| crystal | system | theory | remark | result |
|---|---|---|---|---|
| InGaZnO4 in the amorphous state | O atom (bonded to 2 In, 1 Ga and 1 Zn; 3.69 Å from the defect) at an O vacancy (charge 0; the missing O was bonded to 1 In and 3 Ga; nearest metals Ga at 1.8 Å, Ga at 2.3 Å, Ga at 2.3 Å, In at 2.4 Å and Ga at 3.6 Å) | r²SCAN | such values missed their lab check; a learned potential made the glass; it may ionize in a larger cell | C_Q (e²qQ/h) of ¹⁷O 2.71 MHz; electric-field-gradient (EFG) asymmetry η 0.85 |
| a-SiO2 (4.1 OH/nm²) | reaction O-[C3H9Si]* + Hf(NEtMe)4 → O-Hf(NEtMe)3* + [C3H9Si]NEtMe (Hf(NEtMe)4 = tetrakis(ethylmethylamido)hafnium) at a full inhibitor layer of (dimethylamino)trimethylsilane (bound by SiMe3(NMe2) + H* → SiC3H9* + C2H7N; 2.8 per nm²), less one molecule per cell,, 1.45 nm² cell, gas at 10 Pa | transition-state theory on optB88-vdW//r²SCAN+rVV10 | not checked against measurements; one patch of a glass that a learned potential made; the slab has a lower form; with estimated vibrations | log10 of the rate constant from the adsorbed state in s⁻¹ at 250 °C -15.0 |